Relaxed structures from a DFT study of a neutral N atom on Ge's site in H-covered Ge(110)

They can include metastable forms and reference structures, such as a clean host or a free molecule. Learned potentials proposed many of the starting structures, and made any amorphous part.

A slab (Ge107H24N, net moment 1 μB), relaxed in r2SCAN+rVV10 with the first 24 atoms held:
132
Lattice="12.0007 0 0 0 11.3144 0 0 0 32.5" pbc="T T F"
H 0 0.889 6
H 4 0.889 6
H 8.001 0.889 6
H 2 3.354 6
H 6 3.354 6
H 10.001 3.354 6
H 0 6.546 6
H 4 6.546 6
H 8.001 6.546 6
H 2 9.011 6
H 6 9.011 6
H 10.001 9.011 6
Ge 0 0 7.257
Ge 4 0 7.257
Ge 8.001 0 7.257
Ge 2 4.243 7.257
Ge 6 4.243 7.257
Ge 10.001 4.243 7.257
Ge 0 5.657 7.257
Ge 4 5.657 7.257
Ge 8.001 5.657 7.257
Ge 2 9.9 7.257
Ge 6 9.9 7.257
Ge 10.001 9.9 7.257
Ge 0 1.415 9.238
Ge 4 1.415 9.237
Ge 8.001 1.415 9.238
Ge 2 2.826 9.235
Ge 6 2.826 9.235
Ge 10.001 2.827 9.238
Ge -0.001 7.073 9.237
Ge 4 7.074 9.236
Ge 8.001 7.073 9.237
Ge 2 8.485 9.238
Ge 6.001 8.485 9.238
Ge 10.001 8.485 9.238
Ge 0 0.001 11.234
Ge 4 -0.001 11.23
Ge 8.001 0.001 11.234
Ge 2 4.243 11.225
Ge 6.001 4.243 11.225
Ge 10.001 4.242 11.233
Ge 0 5.657 11.229
Ge 4 5.657 11.228
Ge 8.001 5.657 11.229
Ge 1.999 9.9 11.233
Ge 6.001 9.9 11.233
Ge 10.001 9.9 11.232
Ge 0 1.415 13.233
Ge 4 1.416 13.226
Ge 8.001 1.415 13.234
Ge 2 2.831 13.221
Ge 6.001 2.831 13.221
Ge 10.001 2.83 13.234
Ge 4 7.072 13.226
Ge 8.002 7.069 13.228
Ge 11.999 7.069 13.228
Ge 1.998 8.484 13.231
Ge 6.002 8.484 13.231
Ge 10.001 8.484 13.228
Ge 1.998 4.247 15.216
Ge 6.003 4.247 15.216
Ge 10.001 4.236 15.24
Ge 4 5.66 15.225
Ge 8.005 5.66 15.232
Ge 11.996 5.66 15.231
Ge 1.999 9.901 15.23
Ge 6.002 9.901 15.23
Ge 10.001 9.897 15.227
Ge 4 11.312 15.222
Ge 8.003 11.312 15.233
Ge 11.998 11.312 15.232
Ge 0.002 1.401 17.239
Ge 4 1.409 17.218
Ge 7.998 1.401 17.239
Ge 1.995 2.817 17.198
Ge 6.006 2.817 17.198
Ge 10 2.819 17.244
Ge 4 7.088 17.219
Ge 8.006 7.08 17.229
Ge 11.995 7.081 17.229
Ge 1.995 8.494 17.235
Ge 6.006 8.494 17.236
Ge 10.001 8.508 17.242
Ge 1.988 4.232 19.182
Ge 6.013 4.231 19.183
Ge 10.001 4.245 19.236
Ge 4 5.621 19.173
Ge 8.003 5.665 19.223
Ge 11.999 5.665 19.223
Ge 10.001 9.941 19.242
Ge 4.001 11.309 19.219
Ge 0.021 0.024 19.27
Ge 7.98 0.024 19.271
Ge 2.012 9.884 19.254
Ge 5.989 9.883 19.255
Ge 4.001 1.42 21.201
Ge 2.044 2.882 21.213
Ge 5.957 2.882 21.215
Ge 3.998 6.979 21.195
Ge 8.019 7.077 21.222
Ge 11.982 7.078 21.22
Ge 10 8.508 21.218
Ge 0.016 1.476 21.268
Ge 7.984 1.476 21.269
Ge 10.001 2.875 21.265
Ge 2.01 8.439 21.25
Ge 5.99 8.437 21.252
N 3.994 5.662 22.695
Ge 2.256 4.563 22.98
Ge 5.743 4.566 22.98
Ge 10.002 4.317 23.238
Ge 0.069 5.671 23.201
Ge 7.933 5.668 23.203
Ge 2.009 9.913 23.195
Ge 5.991 9.913 23.196
Ge 10.001 9.935 23.193
Ge 0.011 11.309 23.208
Ge 4 11.311 23.178
Ge 7.989 11.309 23.208
H 3.995 6.248 23.538
H 2.658 3.882 24.306
H 5.341 3.883 24.306
H 4 0.893 24.432
H 0.097 6.611 24.425
H 7.906 6.611 24.426
H 10.001 9.041 24.449
H 0.034 0.853 24.488
H 7.967 0.852 24.489
H 10.004 3.392 24.474
H 2.027 9.046 24.471
H 5.974 9.047 24.473

A slab (Ge107H24N, net moment 1 μB), relaxed in r2SCAN+rVV10 with the first 24 atoms held:
132
Lattice="12.0007 0 0 0 11.3144 0 0 0 32.5" pbc="T T F"
H 0 0.889 6
H 4 0.889 6
H 8.001 0.889 6
H 2 3.354 6
H 6 3.354 6
H 10.001 3.354 6
H 0 6.546 6
H 4 6.546 6
H 8.001 6.546 6
H 2 9.011 6
H 6 9.011 6
H 10.001 9.011 6
Ge 0 0 7.257
Ge 4 0 7.257
Ge 8.001 0 7.257
Ge 2 4.243 7.257
Ge 6 4.243 7.257
Ge 10.001 4.243 7.257
Ge 0 5.657 7.257
Ge 4 5.657 7.257
Ge 8.001 5.657 7.257
Ge 2 9.9 7.257
Ge 6 9.9 7.257
Ge 10.001 9.9 7.257
Ge 0.001 1.416 9.238
Ge 4 1.416 9.237
Ge 8 1.416 9.238
Ge 2 2.828 9.238
Ge 6 2.828 9.238
Ge 10.001 2.826 9.237
Ge 0 7.073 9.236
Ge 4 7.071 9.243
Ge 8.001 7.073 9.236
Ge 2.001 8.483 9.234
Ge 6 8.483 9.234
Ge 10.001 8.485 9.237
Ge 0.002 0 11.232
Ge 7.999 0 11.232
Ge 2 4.245 11.231
Ge 6.001 4.245 11.231
Ge 10.001 4.242 11.23
Ge 4 5.658 11.244
Ge 8.002 5.658 11.229
Ge 11.999 5.658 11.229
Ge 2 9.897 11.225
Ge 6 9.897 11.225
Ge 10.001 9.902 11.229
Ge 4 11.312 11.228
Ge 0.001 1.415 13.231
Ge 4 1.414 13.224
Ge 8 1.415 13.23
Ge 2.001 2.829 13.228
Ge 5.999 2.829 13.228
Ge 10.001 2.827 13.227
Ge 8.006 7.07 13.228
Ge 11.996 7.07 13.228
Ge 1.999 8.481 13.22
Ge 6.002 8.481 13.22
Ge 10.001 8.495 13.231
Ge 4 7.07 13.251
Ge 0.009 0.01 15.235
Ge 4 0 15.221
Ge 7.992 0.01 15.235
Ge 2 4.244 15.227
Ge 6 4.244 15.227
Ge 10.001 4.223 15.237
Ge 8.006 5.65 15.224
Ge 11.995 5.65 15.224
Ge 1.998 9.902 15.208
Ge 6.003 9.902 15.208
Ge 10.001 9.912 15.233
Ge 4 5.653 15.264
Ge 4 1.416 17.22
Ge 10.001 2.784 17.233
Ge 2.026 2.859 17.241
Ge 5.975 2.859 17.241
Ge 8.003 7.059 17.222
Ge 11.998 7.059 17.222
Ge 1.994 8.486 17.197
Ge 6.007 8.486 17.197
Ge 10.001 8.483 17.22
Ge 0.033 1.408 17.252
Ge 7.967 1.408 17.252
Ge 4 7.092 17.263
Ge 10.001 4.191 19.224
Ge 8.016 5.624 19.209
Ge 11.985 5.624 19.209
Ge 2.038 9.841 19.221
Ge 5.962 9.841 19.221
Ge 10.001 9.908 19.21
Ge 0.031 11.282 19.246
Ge 4 11.306 19.209
Ge 7.969 11.281 19.246
Ge 2.032 4.283 19.254
Ge 5.969 4.283 19.254
Ge 4.001 5.805 19.369
N 4.001 7.049 20.986
Ge 2.2 8.256 21.106
Ge 5.8 8.256 21.106
Ge 0.02 1.383 21.242
Ge 4 1.39 21.221
Ge 7.981 1.382 21.242
Ge 2.012 2.821 21.216
Ge 5.989 2.821 21.216
Ge 10.001 2.78 21.234
Ge 0.023 7.063 21.168
Ge 7.977 7.063 21.168
Ge 10.001 8.477 21.174
Ge 4.001 5.966 22.632
Ge 2.09 4.462 23.015
Ge 5.911 4.462 23.015
Ge 2.069 9.738 23.077
Ge 5.931 9.737 23.077
Ge 0.062 11.161 23.138
Ge 4 11.21 23.15
Ge 7.938 11.161 23.138
Ge 10.001 4.242 23.183
Ge 8.018 5.661 23.152
Ge 11.983 5.661 23.152
Ge 10 9.862 23.166
H 4 7.057 23.721
H 0.179 0.67 24.441
H 4 0.733 24.443
H 7.821 0.669 24.441
H 2.459 3.796 24.356
H 5.542 3.796 24.356
H 8.008 6.555 24.407
H 11.993 6.555 24.407
H 2.057 8.906 24.375
H 5.943 8.905 24.375
H 10.001 8.947 24.406
H 10.001 3.378 24.459

A slab (Ge107H24N, net moment 1 μB), relaxed in r2SCAN+rVV10 with the first 24 atoms held:
132
Lattice="12.0007 0 0 0 11.3144 0 0 0 32.5" pbc="T T F"
H 0 0.889 6
H 4 0.889 6
H 8.001 0.889 6
H 2 3.354 6
H 6 3.354 6
H 10.001 3.354 6
H 0 6.546 6
H 4 6.546 6
H 8.001 6.546 6
H 2 9.011 6
H 6 9.011 6
H 10.001 9.011 6
Ge 0 0 7.257
Ge 4 0 7.257
Ge 8.001 0 7.257
Ge 2 4.243 7.257
Ge 6 4.243 7.257
Ge 10.001 4.243 7.257
Ge 0 5.657 7.257
Ge 4 5.657 7.257
Ge 8.001 5.657 7.257
Ge 2 9.9 7.257
Ge 6 9.9 7.257
Ge 10.001 9.9 7.257
Ge 0.002 1.417 9.236
Ge 4 1.419 9.234
Ge 7.999 1.417 9.236
Ge 2.001 2.831 9.236
Ge 6 2.831 9.236
Ge 10.001 2.826 9.236
Ge 8.002 7.071 9.236
Ge 12 7.071 9.236
Ge 2.001 8.481 9.236
Ge 5.999 8.481 9.236
Ge 10.001 8.484 9.236
Ge 4 7.067 9.252
Ge 4 0 11.222
Ge 1.999 4.247 11.229
Ge 6.001 4.247 11.229
Ge 10.001 4.233 11.233
Ge 8.005 5.658 11.231
Ge 11.996 5.658 11.231
Ge 2.003 9.899 11.224
Ge 5.998 9.899 11.224
Ge 10.001 9.904 11.224
Ge 0.002 11.313 11.227
Ge 7.998 11.313 11.227
Ge 4 5.659 11.264
Ge 0.011 1.401 13.232
Ge 4 1.41 13.219
Ge 7.99 1.401 13.232
Ge 2.001 2.825 13.217
Ge 6 2.825 13.217
Ge 10.001 2.812 13.232
Ge 8.005 7.083 13.222
Ge 11.996 7.083 13.222
Ge 2.002 8.487 13.223
Ge 5.998 8.487 13.223
Ge 10.001 8.509 13.233
Ge 4 7.076 13.283
Ge 0.036 0.006 15.249
Ge 7.965 0.006 15.249
Ge 2 4.246 15.205
Ge 6 4.246 15.206
Ge 10.001 4.255 15.208
Ge 0.002 5.666 15.213
Ge 7.999 5.666 15.213
Ge 2.028 9.864 15.239
Ge 5.972 9.864 15.239
Ge 10.001 9.941 15.232
Ge 4 11.312 15.219
Ge 4 5.646 15.302
Ge 4 1.434 17.2
Ge 0.029 1.474 17.225
Ge 7.971 1.474 17.225
Ge 10.001 2.842 17.201
Ge 2.048 2.907 17.241
Ge 5.953 2.907 17.241
Ge 8.009 7.081 17.209
Ge 11.992 7.081 17.209
Ge 2.033 8.428 17.247
Ge 5.967 8.428 17.247
Ge 10.001 8.505 17.204
Ge 4 6.911 17.445
N 4 5.708 19.144
Ge 0 0.031 19.185
Ge 4 0.016 19.191
Ge 8 0.031 19.185
Ge 10.001 4.239 19.196
Ge 2.222 4.449 19.182
Ge 5.778 4.449 19.182
Ge 0.039 5.658 19.189
Ge 7.961 5.658 19.189
Ge 1.991 9.924 19.169
Ge 6.009 9.924 19.169
Ge 10.001 9.929 19.19
Ge 4 6.892 20.802
Ge 2.049 2.909 21.134
Ge 5.951 2.909 21.134
Ge 2.035 8.405 21.065
Ge 5.965 8.405 21.065
Ge 4 1.431 21.186
Ge 0.037 1.47 21.151
Ge 7.964 1.469 21.151
Ge 10.001 2.836 21.194
Ge 8.015 7.082 21.163
Ge 11.986 7.082 21.163
Ge 10.001 8.513 21.18
Ge 4 5.653 22.915
Ge 2.006 4.294 23.132
Ge 5.994 4.294 23.131
Ge -0.001 5.667 23.148
Ge 8.001 5.667 23.148
Ge 2.043 9.825 23.06
Ge 5.958 9.825 23.06
Ge 10.001 9.976 23.124
Ge 0.067 11.28 23.083
Ge 4 11.258 23.117
Ge 7.933 11.279 23.083
Ge 10 4.278 23.159
H 4 6.812 23.934
H 2.017 8.959 24.334
H 5.984 8.959 24.334
H 0.159 0.8 24.377
H 4 0.776 24.414
H 7.841 0.8 24.377
H 2.078 3.426 24.402
H 5.922 3.426 24.402
H 10.001 3.39 24.419
H 0.003 6.562 24.402
H 7.997 6.562 24.402
H 10.001 9.105 24.397

A slab (Ge107H24N, net moment 1 μB), relaxed in r2SCAN+rVV10 with the first 24 atoms held:
132
Lattice="12.0007 0 0 0 11.3144 0 0 0 32.5" pbc="T T F"
H 0 0.889 6
H 4 0.889 6
H 8.001 0.889 6
H 2 3.354 6
H 6 3.354 6
H 10.001 3.354 6
H 0 6.546 6
H 4 6.546 6
H 8.001 6.546 6
H 2 9.011 6
H 6 9.011 6
H 10.001 9.011 6
Ge 0 0 7.257
Ge 4 0 7.257
Ge 8.001 0 7.257
Ge 2 4.243 7.257
Ge 6 4.243 7.257
Ge 10.001 4.243 7.257
Ge 0 5.657 7.257
Ge 4 5.657 7.257
Ge 8.001 5.657 7.257
Ge 2 9.9 7.257
Ge 6 9.9 7.257
Ge 10.001 9.9 7.257
Ge 0.003 1.417 9.234
Ge 4 1.417 9.231
Ge 7.998 1.416 9.235
Ge 2.003 2.827 9.234
Ge 5.998 2.827 9.234
Ge 10.001 2.822 9.231
Ge 8.005 7.071 9.238
Ge 11.997 7.07 9.238
Ge 2.001 8.478 9.233
Ge 6 8.478 9.234
Ge 10.001 8.492 9.24
Ge 4 7.065 9.261
Ge 0.014 0.01 11.232
Ge 4 0.001 11.22
Ge 7.987 0.01 11.232
Ge 2.003 4.24 11.228
Ge 5.999 4.24 11.228
Ge 10.001 4.215 11.234
Ge 8.006 5.643 11.224
Ge 11.996 5.643 11.224
Ge 2.003 9.898 11.217
Ge 5.998 9.899 11.218
Ge 10.001 9.916 11.233
Ge 4.001 5.651 11.282
Ge 0.039 1.403 13.25
Ge 4.001 1.413 13.218
Ge 7.962 1.403 13.25
Ge 10.001 2.78 13.23
Ge 2.031 2.863 13.245
Ge 5.97 2.863 13.245
Ge 0.002 7.062 13.211
Ge 7.999 7.062 13.211
Ge 2.002 8.478 13.205
Ge 5.999 8.478 13.206
Ge 10.001 8.473 13.206
Ge 4.001 7.076 13.305
Ge 10.001 4.222 15.196
Ge 8.009 5.643 15.204
Ge 11.992 5.643 15.204
Ge 2.052 9.817 15.241
Ge 5.949 9.817 15.242
Ge 10.001 9.884 15.2
Ge 0.032 11.25 15.226
Ge 4.001 11.295 15.199
Ge 7.969 11.251 15.226
Ge 2.035 4.302 15.254
Ge 5.966 4.302 15.254
Ge 4 5.821 15.46
Ge 0.002 1.391 17.179
Ge 4 1.403 17.186
Ge 7.999 1.391 17.179
Ge 1.995 2.813 17.18
Ge 6.006 2.812 17.18
Ge 10.001 2.804 17.183
N 4 7.024 17.177
Ge 0.047 7.061 17.187
Ge 7.953 7.061 17.187
Ge 2.233 8.275 17.186
Ge 5.767 8.275 17.187
Ge 10.001 8.475 17.189
Ge 4 5.825 18.875
Ge 2.032 4.308 19.102
Ge 5.967 4.308 19.103
Ge 2.048 9.822 19.13
Ge 5.954 9.822 19.129
Ge 0.031 11.256 19.135
Ge 7.971 11.256 19.135
Ge 10 4.227 19.17
Ge 8.01 5.652 19.174
Ge 11.991 5.653 19.174
Ge 10.001 9.883 19.179
Ge 4 11.296 19.175
Ge 4 7.094 21.003
Ge 0.043 1.413 21.102
Ge 4 1.421 21.146
Ge 7.958 1.412 21.103
Ge 10.001 2.778 21.126
Ge 2.032 2.87 21.104
Ge 5.969 2.869 21.104
Ge 8.001 7.066 21.174
Ge 11.999 7.067 21.173
Ge 2 8.486 21.165
Ge 6.001 8.487 21.164
Ge 10 8.485 21.183
Ge 4.001 5.652 22.974
Ge 0.022 0.019 23.104
Ge 4 0.006 23.13
Ge 7.976 0.02 23.105
Ge 10.001 4.204 23.109
Ge 2.013 4.265 23.093
Ge 5.988 4.264 23.094
Ge 8.01 5.609 23.126
Ge 11.991 5.61 23.127
Ge 2.006 9.928 23.129
Ge 5.993 9.927 23.13
Ge 9.999 9.971 23.117
H 4.001 6.653 24.149
H 2.08 3.375 24.349
H 5.922 3.374 24.35
H 0.029 0.923 24.353
H 4 0.895 24.389
H 7.97 0.923 24.354
H 10.001 3.321 24.372
H 8.026 6.479 24.397
H 11.976 6.481 24.398
H 2 9.044 24.391
H 5.999 9.044 24.392
H 9.999 9.112 24.397

A slab (Ge107H24N, net moment 1 μB), relaxed in r2SCAN+rVV10 with the first 24 atoms held:
132
Lattice="12.0007 0 0 0 11.3144 0 0 0 32.5" pbc="T T F"
H 0 0.889 6
H 4 0.889 6
H 8.001 0.889 6
H 2 3.354 6
H 6 3.354 6
H 10.001 3.354 6
H 0 6.546 6
H 4 6.546 6
H 8.001 6.546 6
H 2 9.011 6
H 6 9.011 6
H 10.001 9.011 6
Ge 0 0 7.257
Ge 4 0 7.257
Ge 8.001 0 7.257
Ge 2 4.243 7.257
Ge 6 4.243 7.257
Ge 10.001 4.243 7.257
Ge 0 5.657 7.257
Ge 4 5.657 7.257
Ge 8.001 5.657 7.257
Ge 2 9.9 7.257
Ge 6 9.9 7.257
Ge 10.001 9.9 7.257
Ge 4 1.418 9.231
Ge 10.001 2.795 9.23
Ge 0.003 7.069 9.229
Ge 7.997 7.069 9.229
Ge 2.006 8.476 9.221
Ge 5.995 8.476 9.221
Ge 10.001 8.473 9.223
Ge 0.031 1.408 9.251
Ge 7.969 1.408 9.251
Ge 2.029 2.861 9.254
Ge 5.972 2.861 9.254
Ge 4 7.069 9.286
Ge 10.001 4.222 11.203
Ge 8.008 5.642 11.21
Ge 11.993 5.642 11.21
Ge 2.052 9.822 11.247
Ge 5.948 9.822 11.247
Ge 10.001 9.891 11.205
Ge 0.032 11.258 11.227
Ge 4 11.298 11.205
Ge 7.968 11.258 11.227
Ge 2.033 4.299 11.258
Ge 5.968 4.299 11.258
Ge 4 5.818 11.446
Ge 0.004 1.391 13.186
Ge 4 1.405 13.191
Ge 7.996 1.391 13.186
Ge 1.996 2.813 13.187
Ge 6.005 2.813 13.187
Ge 10.001 2.8 13.188
N 4 7.03 13.164
Ge 0.051 7.062 13.187
Ge 7.95 7.062 13.187
Ge 2.236 8.273 13.183
Ge 5.764 8.273 13.183
Ge 10.001 8.473 13.186
Ge 4 5.83 14.889
Ge 2.037 4.307 15.111
Ge 5.963 4.307 15.111
Ge 2.052 9.818 15.127
Ge 5.948 9.818 15.127
Ge 0.032 11.251 15.14
Ge 7.968 11.251 15.14
Ge 10.001 4.225 15.172
Ge 8.008 5.646 15.169
Ge 11.993 5.646 15.169
Ge 10.001 9.884 15.171
Ge 4 11.296 15.176
Ge 4 7.081 17.047
Ge 0.037 1.406 17.116
Ge 7.963 1.406 17.116
Ge 10.001 2.785 17.14
Ge 2.03 2.866 17.12
Ge 5.97 2.866 17.12
Ge 4 1.416 17.156
Ge 0.002 7.064 17.162
Ge 7.998 7.064 17.162
Ge 2.001 8.483 17.164
Ge 5.999 8.483 17.164
Ge 10.001 8.476 17.167
Ge 0.012 0.017 19.136
Ge 7.989 0.017 19.136
Ge 2.001 4.238 19.14
Ge 5.999 4.238 19.14
Ge 10.001 4.215 19.14
Ge 4 5.649 19.062
Ge 8.005 5.644 19.149
Ge 11.996 5.644 19.149
Ge 10.001 9.92 19.139
Ge 4 0.006 19.156
Ge 2 9.905 19.152
Ge 6.001 9.905 19.152
Ge 0.004 1.415 21.142
Ge 7.997 1.415 21.142
Ge 2.003 2.83 21.141
Ge 5.997 2.83 21.141
Ge 10.001 2.823 21.149
Ge 4 7.072 21.068
Ge 8.007 7.071 21.136
Ge 11.994 7.071 21.136
Ge 1.999 8.48 21.132
Ge 6.001 8.48 21.132
Ge 10.001 8.498 21.134
Ge 4 1.414 21.153
Ge 2.003 4.273 23.102
Ge 5.997 4.273 23.102
Ge 10.001 4.26 23.117
Ge 8.003 5.648 23.113
Ge 11.998 5.648 23.113
Ge 4 5.658 23.055
Ge 2.002 9.902 23.112
Ge 5.998 9.902 23.112
Ge 10.001 9.917 23.114
Ge 0.006 11.293 23.11
Ge 4 11.289 23.119
Ge 7.994 11.293 23.11
H 4 6.594 24.28
H 0.014 0.874 24.365
H 4 0.861 24.38
H 7.987 0.874 24.365
H 2.024 3.387 24.363
H 5.976 3.387 24.363
H 10.001 3.368 24.374
H -0.001 6.541 24.369
H 8.001 6.541 24.369
H 1.998 9.008 24.367
H 6.002 9.008 24.367
H 10.001 9.02 24.367

A slab (Ge107H23N), relaxed in r2SCAN+rVV10 with the first 24 atoms held:
131
Lattice="12.0007 0 0 0 11.3144 0 0 0 32.5" pbc="T T F"
H 0 0.889 6
H 4 0.889 6
H 8.001 0.889 6
H 2 3.354 6
H 6 3.354 6
H 10.001 3.354 6
H 0 6.546 6
H 4 6.546 6
H 8.001 6.546 6
H 2 9.011 6
H 6 9.011 6
H 10.001 9.011 6
Ge 0 0 7.257
Ge 4 0 7.257
Ge 8.001 0 7.257
Ge 2 4.243 7.257
Ge 6 4.243 7.257
Ge 10.001 4.243 7.257
Ge 0 5.657 7.257
Ge 4 5.657 7.257
Ge 8.001 5.657 7.257
Ge 2 9.9 7.257
Ge 6 9.9 7.257
Ge 10.001 9.9 7.257
Ge 0 1.415 9.239
Ge 4 1.415 9.237
Ge 8.001 1.415 9.239
Ge 2 2.826 9.235
Ge 6.001 2.826 9.235
Ge 10.001 2.827 9.238
Ge 0 7.074 9.237
Ge 4 7.075 9.235
Ge 8.001 7.074 9.237
Ge 2 8.486 9.238
Ge 6.001 8.486 9.238
Ge 10.001 8.486 9.238
Ge 0 0.001 11.234
Ge 4 0 11.231
Ge 8.001 0.001 11.234
Ge 2 4.243 11.225
Ge 6.001 4.243 11.225
Ge 10.001 4.243 11.232
Ge 0 5.657 11.229
Ge 4 5.658 11.225
Ge 8.001 5.657 11.229
Ge 1.999 9.9 11.234
Ge 6.002 9.9 11.234
Ge 10.001 9.901 11.232
Ge 0 1.416 13.234
Ge 4 1.418 13.226
Ge 8.001 1.416 13.234
Ge 1.999 2.833 13.224
Ge 6.002 2.833 13.224
Ge 10.001 2.831 13.233
Ge 4 7.071 13.221
Ge 8.003 7.068 13.229
Ge 11.998 7.068 13.229
Ge 1.998 8.484 13.233
Ge 6.002 8.484 13.233
Ge 10.001 8.484 13.229
Ge 4 -0.001 15.221
Ge 8.003 -0.001 15.233
Ge 11.998 -0.001 15.233
Ge 1.998 4.247 15.221
Ge 6.003 4.247 15.221
Ge 10.001 4.23 15.243
Ge 4 5.661 15.218
Ge 8.008 5.659 15.232
Ge 11.994 5.659 15.232
Ge 1.998 9.903 15.23
Ge 6.003 9.903 15.23
Ge 10.001 9.899 15.228
Ge 0.009 1.397 17.245
Ge 4 1.41 17.218
Ge 7.992 1.397 17.245
Ge 1.996 2.82 17.206
Ge 6.005 2.82 17.206
Ge 10.001 2.811 17.249
Ge 4 7.088 17.205
Ge 8.007 7.081 17.228
Ge 11.994 7.081 17.228
Ge 1.995 8.492 17.232
Ge 6.005 8.492 17.232
Ge 10.001 8.513 17.245
Ge 2.005 4.236 19.192
Ge 5.995 4.236 19.192
Ge 10.001 4.25 19.232
Ge 0.006 5.66 19.218
Ge 4 5.652 19.173
Ge 7.995 5.66 19.218
Ge 10.001 9.948 19.247
Ge 4 11.303 19.213
Ge 0.034 0.017 19.279
Ge 7.967 0.017 19.278
Ge 2.025 9.865 19.264
Ge 5.975 9.865 19.264
Ge 4 1.409 21.194
Ge 2.055 2.884 21.227
Ge 5.945 2.884 21.226
Ge 10.001 2.864 21.249
Ge 8.009 7.1 21.197
Ge 11.992 7.1 21.197
Ge 10.001 8.515 21.219
Ge 0.027 1.477 21.271
Ge 7.974 1.477 21.271
Ge 4 6.889 21.281
Ge 2.04 8.422 21.268
Ge 5.96 8.422 21.268
N 4 5.573 22.651
Ge 2.397 4.566 23.002
Ge 5.603 4.566 23.002
Ge 10.001 4.326 23.208
Ge 0.124 5.704 23.175
Ge 7.877 5.704 23.175
Ge 2.01 9.907 23.205
Ge 5.99 9.907 23.205
Ge 10.001 9.939 23.197
Ge 0.015 11.307 23.208
Ge 4 11.306 23.177
Ge 7.985 11.306 23.207
H 2.72 3.877 24.342
H 5.28 3.876 24.342
H 4 0.9 24.422
H 0.108 6.631 24.409
H 7.892 6.631 24.409
H 10.001 9.04 24.449
H 0.032 0.854 24.486
H 7.969 0.854 24.486
H 10.001 3.432 24.467
H 2.018 9.052 24.487
H 5.982 9.052 24.487
